Task: estimate the r²SCAN result for Co14Ni (P42/mnm).
Answer: shear elastic modulus 68 GPa and Young's modulus (Y) 183 GPa

Q: What does a learned potential (on structures that it relaxed and DFT didn't) give for ilmenite-type zinc tin trioxide (No. 148) (ion: H, by: interstitial, directions: 1)?
A: The E$_{m}$ (H_i, lowest-barrier path, MLIP) is 0.67 eV.

Q: What does r²SCAN give for MgPd2 (Pnma)?
A: The calculated density is 8.60 g/cm3, the E$_{compound}$ − E$_{competing}$ phases is -13 meV atom⁻¹, the cohesive energy (E$_{coh}$) is 3.89 eV/atom and the electronic density of states at the Fermi level N(E$_{F}$) is 0.20 per eV per atom.

Task: estimate the r²SCAN result for Gd3Pd6Al2 (Im-3m).
Answer: cell volume per atom 19 Å³ per atom

Task: estimate the r2SCAN+rVV10 result for GaSY$_{2}$ (No. 63).
Answer: bulk modulus 86 GPa

Q: What does r²SCAN give for the (0001) surface of eta-Hf3N2 (R-3m)?
A: The non-dissociative H$_{2}$O adsorption energy with the r2SCAN functional is -0.94 eV.

Q: What does r²SCAN give for AuF$_{6}$O$_{2}$SSb (No. 14)?
A: The calculated density is 4.50 g/cm3, the E$_{compound}$ − E$_{competing}$ phases is 122 meV atom⁻¹ and the cohesive energy (E$_{coh}$) is 3.55 eV/atom.

Q: What does r²SCAN give for the (10$\bar{1}$0) surface of Ca$_{2}$InN (No. 194)?
A: The surface formation energy is 0.5 J m⁻².

Q: What does r2SCANh give for MgBe8Cd7Si16As32 (I-4)?
A: The ΔH$_{f}$ is -0.2 eV/atom.

Q: What does r²SCAN give for V$_\text{O}^{0}$ in aluminum orthotantalate (AlTaO$_{4}$) (No. 12) (oxygen-rich environment)?
A: The formation enthalpy is 6.4 eV.

Q: What does r²SCAN give for AsFeMn (No. 189)?
A: The γ (most stable face and termination) is 0.89 J m⁻².

Task: estimate the r²SCAN result for Ni2TiSn (Fm-3m).
Answer: calculated density 8.45 g/cm3, E$_{compound}$ − E$_{competing}$ phases 55 meV atom⁻¹, cohesive energy (E$_{coh}$) 4.74 eV/atom and electronic density of states at the Fermi level N(E$_{F}$) 0.58 per eV per atom
Experimentally, it has a density of 8.35 g/cm³ (AlCu2Mn type, powder, X-ray density).

Q: What does r2SCAN+U give for La$_{4}$MgMo$_{2}$O$_{12}$ (No. 2)?
A: The bulk modulus is 107 GPa.

Q: What does HSE give for Al4SnSb2Te (I-42m)?
A: The theoretical E$_{g}$ is 1.6 eV.

Task: estimate the r2SCAN+rVV10 result for CaCdP$_{4}$Si$_{2}$ (No. 82).
Answer: cell volume per atom 21 Å³ per atom

Q: What does r²SCAN give for FeGaMn$_{4}$ (No. 8)?
A: The calculated density is 6.97 g/cm3, the E$_{compound}$ − E$_{competing}$ phases is 57 meV atom⁻¹, the cohesive energy (E$_{coh}$) is 3.46 eV/atom and the electronic density of states at the Fermi level N(E$_{F}$) is 0.46 per eV per atom.

Q: What does r²SCAN give for Ni$_\text{i}$ in O$_{6}$Sc$_{3}$Y (No. 206)?
A: The Ni binding energy (one added atom) is -3.41 eV, the ΔV$_{rel}$(Ni_i) is 7.8 Å³ and the change in the cell's net magnetic moment due to a single nickel interstitial is 0.00 Bohr magnetons.

Task: estimate the r2SCAN+rVV10 result for Ag$_{7}$Ba$_{8}$F$_{8}$Te$_{8}$Tl (No. 119).
Answer: cell volume per atom 25 Å³ per atom

Task: estimate the r²SCAN result for Al$_{2}$N$_{3}$Ti$_{5}$ (No. 166).
Answer: ΔH$_{f}$ -1.4 eV/atom

Task: estimate the r²SCAN result for Mg2Pd5Sb (Pbam).
Answer: ΔH$_{f}$ -0.6 eV/atom

Task: estimate the GGA-PBEsol result for AlCZr$_{3}$ (No. 63).
Answer: ΔH$_{f}$ -0.6 eV/atom

Q: What does r²SCAN give for Ag$_{2}$Cu$_{3}$ (No. 83)?
A: The calculated density is 9.75 g/cm3, the E$_{compound}$ − E$_{competing}$ phases is 117 meV atom⁻¹, the cohesive energy (E$_{coh}$) is 3.37 eV/atom and the electronic density of states at the Fermi level N(E$_{F}$) is 0.25 per eV per atom.

Task: estimate the HSE result for BiO$_{5}$RbSr$_{2}$ (No. 71).
Answer: theoretical E$_{g}$ 2.8 eV

Q: What does RPBE give for the (0001) surface of BaIr (No. 166)?
A: The RPBE-calculated hydrogen adsorption energy ΔE_H* is -0.295 eV, the CO adsorption energy (RPBE) is -0.42 eV and the H adsorption energy minus CO adsorption energy (RPBE) is 0.13 eV.